Calculated properties

InGaAl2O6(001) slab (C2/c, #15), 10.4 Å thick
functional: r2SCAN+D3(BJ)
IP: 7.20 eV